Calculated properties

Calculations on orthorhombic AlO (aluminium(II) oxide) (Immm, no. 71) (constrained to the GaO lattice) with DFT (PBEsol) yield an average nearest-neighbor distance ⟨d_NN⟩ of 1.886 angstrom and a mean distance between the aluminum site and the 4 closest atoms of 1.978 angstrom. Calculations on Mg7Sn (Fm-3m) with DFT (PBEsol) yield an E_f of -0.06 eV per atom.